HSE06@PBE gives Ba1 Hf2 O6 Pb1 (space group P4/mmm) ((001) biaxial strain, ε = -0.8%) a calculated smallest direct gap of 4.834 eV. WC gives Fe5 Pt2 Ru1 (space group Cmmm) a net magnetic moment of 1.73 μB per atom. GGA-PBE gives ordered Hf0.5Zr0.5 (space group P-6m2) (remark: without LO-TO splitting) a highest zone-center phonon frequency of 125 cm⁻¹. GGA-PBEsol gives N4 Nb1 Ta2 Zr1 (space group P2/m) a density of states within about 0.2 eV of the Fermi level of 0.389 states/eV per atom. DFT-LDA gives Mo1 O6 Re1 (space group P4/mmm) a bulk modulus of 257 GPa. MS2 gives Fe4 La1 P12 (space group Im-3) ((001) biaxial strain, ε = +1%) an energy relative to the unstrained cell of 3.274 meV/atom and a mean in-plane stress, positive in tension of 3.788 GPa. GGA-PBE predicts that Cd1 Hg1 S4 Sn1 (space group I-4) has a calculated band gap of 0.99 eV. MACE-MPA-0 (machine-learned potential) predicts that Hf3 O9 Pb1 Sr2 (space group P4/mmm) has a bulk modulus of 167 GPa. DFT-LDA predicts that S8 Ta1 W3 (space group Pmm2) ((010) biaxial strain, ε = -2%) has a density of states within about 0.4 eV of the Fermi level of 0.263 states/eV per atom. r²SCAN gives NaCl-type gallium phosphide a bulk modulus of 103 GPa. Measurements on GaP (zincblende, F-43m) find a bulk modulus of 88.7 GPa. GGA-PBE predicts that Mn1 Ni1 Te4 Zn2 (space group Pmm2) ((001) biaxial strain, ε = +1%) (remark: doubtful) has a calculated band gap of 0.00 eV. GGA-PBEsol gives Co2 Mo1 Si2 V1 (space group Pmn21) a lattice constant a of 3.528 Å, a lattice constant b of 5.975 Å, a lattice constant c of 6.821 Å, a density of 7.412 g/cm³, a mean distance to the nearest neighbour of 2.321 Å and a shortest distance from V to its first shell of neighbours of 2.519 Å. GGA-PBEsol predicts that Al3 As1 P2 (space group P3m1) ((0001) biaxial strain, ε = -1.2%) has a static dielectric constant of 10.8. GGA-PBEsol gives Al3 Ni1 Ru2 (space group Cmmm) (+1.5% equibiaxial strain in (001), other strain components zero) (remark: doubtful: the average over energy may be far from the value at the Fermi level itself, and can even change the other way) a density of states within about 0.2 eV of the Fermi level of 0.280 states/eV per atom. PET-OMAD-S (machine-learned potential) gives MgHgZn2O4 (space group P3m1) (+2.25% shear strain between [0001] and [1-100]) a lowest optical phonon at the zone centre (negative if imaginary) of 23.08 cm⁻¹. PET-MAD-S 1.6 (machine-learned potential) predicts that Al3 As2 Sb1 (space group P3m1) has a shear modulus (Hill average) of 34.75 GPa, a Young's modulus (Hill average) of 87.63 GPa, an elastic constant C11 of 111.1 GPa, an elastic constant C12 of 37.94 GPa, an elastic constant C13 of 31.42 GPa and an elastic constant C33 of 126.5 GPa.